Compound	Space group	Functional	Remark	Magnetic moment per atom [μB per atom]
B4BeNb2SiV5	P4/mcc, #124	DFT (r2SCAN)	-	0.00
CaLa3Mg5	P4/nmm, #129	DFT (r2SCAN)	the magnetic order is undecided	0.02
BCo6	Cmcm, #63	DFT (r2SCAN)	the magnetic order is undecided	1.42
Nb2O5Zr	R-3, #148	DFT (r2SCAN)	the magnetic order is undecided	0.03
HMg2N2Sc	P-3m1, #164	DFT (r2SCAN)	-	0.00
CaCrO6SrTi	Pc, #7	r2SCAN+U	-	0.00
PS4Sc	P2_1/c, #14	DFT (r2SCAN)	-	0.00
Ba3GaTiN4	P-1	DFT (r2SCAN)	-	0.00